First-principles data

[r2SCAN+rVV10] NpBa2LiO6 (#225): average volume per atom = 14.4 A^3/atom
[r²SCAN] BeMgNH (#156), face: (0 0 1): elongation of the equilibrium crystal shape = 1, E_f of a 5 nm nanoparticle = -0.666 eV atom⁻¹, area fraction of {0001} facets in the Wulff shape = 0.0 %
[r²SCAN] PdSr2As (#59): crystallographic density D_x = 5.25 g/cm^3, decomposition energy (negative if stable) = 139 meV atom⁻¹, cohesive energy (E_coh) = 3.59 eV atom⁻¹, density of states at the Fermi level = 0.62 per eV per atom
[GGA-PBE] Sc2Os (I4/mmm): crystallographic density D_x = 7.63 g/cm^3, cohesive energy (E_coh) = 5.94 eV atom⁻¹, density of states at the Fermi level = 0.35 per eV per atom
[r2SCAN] GaInPSb on InAs at −1.2% strain, cation first (remark: positive if it keeps its carrier in the second material): valence band offset = -0.306 eV, ΔE_c = 0.305 eV
[PBEsol] Ru: the Ru(0001) surface with 1 Cl, 1 O and 2 H added, structure 76ab0a: total energy change from the initial state = -0.16 eV
[r2SCAN+rVV10] RbGe2F5 (Ima2): enthalpy of formation = -2.44 eV atom⁻¹
[r²SCAN] Al8Cu4ScH (#139), no spin: crystallographic density D_x = 4.47 g/cm^3, cohesive energy (E_coh) = 3.85 eV atom⁻¹, density of states at the Fermi level = 0.30 per eV per atom